Within DFT (PBEsol), H6RhY (R-3m) is found to have an electron band mass of 0.51 m_e.
Within AM05, InAlO3 (R3c) is found to have an electron band mass of 0.28 m_e.